Computed values

compound; case; functional; remark; mean Br-Al ICOHP for added bromine bonded to 1 Al [eV]; ⟨ICOBI⟩(Br–Al), added Br, CN_Al = 1
initially bare AlN(10-10), after adsorbing 4.3 HBr per nm²; 0.93 nm² cell; r²SCAN+rVV10; from a provisional projection; -6.53; 0.84